Computed values

r²SCAN+rVV10 predicts that monoclinic yttrium uranium selenide YUSe$_4$ (C2/m, No. 12) has a sizes of spin moments (with spin-orbit coupling, U) of 1.22 μB.
r²SCAN+rVV10 predicts that monoclinic potassium uranium bromide KUBr$_6$ (Cc, No. 9) has a sizes of spin moments (with spin-orbit coupling, U) of 1.09 μB.
r²SCAN+U+rVV10 predicts that monoclinic cobalt tungsten chloride CoW$_2$Cl$_{10}$ (Cc, No. 9) has a sizes of spin moments (with spin-orbit coupling, Co) of 2.62 μB and a net spin moment (with spin-orbit coupling) of 0.94 μB per formula unit.
r²SCAN+U gives monoclinic strontium iron platinum oxide Sr$_2$FePtO$_6$ (P2$_1$/c, No. 14) a sizes of spin moments (with spin-orbit coupling, Fe) of 3.93 μB, a sizes of spin moments (with spin-orbit coupling, Pt) of 0.31 μB, a sizes of spin moments (with spin-orbit coupling, O) of 0.16 μB and a net spin moment (with spin-orbit coupling) of 5.64 μB per formula unit.